{"formula": "Sr3CoTaO7", "sg": "Fmm2", "xc": "r2SCAN+U shifted to the HSE06 gap", "refractive index n (λ → ∞)": 2.07, "ion-clamped dielectric constant": 4.28, "RI at 589 nm": 2.16, "birefringence in the long-wavelength limit": 0.066, "birefringence (λ = 589 nm)": 0.141, "direct optical absorption onset E_onset at 1 μm⁻¹ [eV]": 2.54}